First-principles data

crystal & space group & system & method & remark & result \\
\hline
a single Ag adatom on W(110) under 1.5% of biaxial compression & - & - & DFT-PBEsol & the same calculation in r2SCAN+rVV10 missed its lab check on metal adatoms & ΔE$_{ads}$ from the free atom (negative = exothermic) -3.092 eV \\
gas-phase dissociative ionization e⁻ + ZrCl3(dmae) → ZrCl3⁺ + dmae + 2 e⁻ & - & dmae: 2-dimethylaminoethoxo & r2SCAN-D4//ωB97X-D3(BJ) & not checked against measurements & thermodynamic energy threshold E$_{thr}$ at 0 K 12.98 eV \\
polar orthorhombic (Pca21) Hf0.5Zr0.5O2 with La on 6.25% of the cation sites and Cl on 3.12% of the anion sites & - & stress-free, one quasi-random Hf15Zr15La2O62Cl2 cell, single domain, axis 1 the long one and 3 along the polarization as counted from fluorite & DFT (LDA) & not checked against measurements & stiffness matrix element C11 375 GPa; stiffness matrix element C22 356 GPa; stiffness matrix element C33 341 GPa; stiffness matrix element C23 124 GPa; stiffness matrix element C13 115 GPa; stiffness matrix element C12 159 GPa \\
gaseous Cr(C2H4)(CO)4 & - & name: tetracarbonyl(ethylene)chromium & B2GP-PLYP-D3(BJ)//ωB97X-D3(BJ) & not checked against measurements; spin-contaminated & EA_v 0.78 eV; adiabatic electron affinity 1.19 eV; E(neutral) − E(anion) at the anion's equilibrium geometry 1.83 eV \\
diamond cubic Si & - & Cl$_\text{i}$-C$_\text{Si}$ complex, overall spin moment 1 μB when the defect charge is 0, 0 μB when it is -1, metastable arrangement when it is 0 & DFT-HSE06 & it has rearranged away from the named sites & mass-weighted atomic displacement between the relaxed 0 and -1 charge states 3.38 amu^½ Å; ΔR$_{max}$ between charge states 0 and -1 0.51 Å \\
wurtzite InN & P63mc & Mo on In's site, charge +3, no free-carrier scattering, 1e20 defects/cm³ & HSE06 (partly with r2SCAN force constants) + T-matrix and Boltzmann transport & the same calculation in r2SCAN missed its lab check on dopants that give free carriers; the defect's scattering is probably a little low; the change in the bonds probably reaches beyond the atoms calculated; from a small supercell, whose images affect the defect strongly & ⟨τ$_{ph}$-def⁻¹⟩ at 0.5 THz 0.022 ns⁻¹; ⟨τ$_{ph}$-def⁻¹⟩ at 1 THz 0.37 ns⁻¹; ⟨τ$_{ph}$-def⁻¹⟩ at 1.5 THz 2.2 ns⁻¹; ⟨τ$_{ph}$-def⁻¹⟩ at 2 THz 8.7 ns⁻¹; ⟨τ$_{ph}$-def⁻¹⟩ at 3 THz 74 ns⁻¹; ⟨τ$_{ph}$-def⁻¹⟩ at 4 THz 95 ns⁻¹ \\
amorphous In-Zn oxide (In:Zn = 1:3) & - & In atom (bonded to 5 O; 3.82 Å from the defect) at an O vacancy holding one H (charge +1; as H on metal; the missing O was bonded to 4 Zn; nearest metals Zn at 1.9 Å, Zn at 2.0 Å, Zn at 2.0 Å, Zn at 3.0 Å and Zn at 3.5 Å) & LAK on r2SCAN geometries & such values missed their lab check, which had only other elements; a learned potential made the glass; the sign means little, as η is near 1 & ¹¹⁵In nuclear quadrupole coupling constant (C_Q) 295 MHz \\
individual Al adatom at the Ag(111) B-step with triangular microfacets & - & - & r2SCAN+rVV10 & this method missed its lab check on metal adatoms; the adatom is metastable, as it's lower once it enters or rearranges the surface & E$_{ads}$(step foot) relative to the gas-phase atom (negative = exothermic) -3.658 eV \\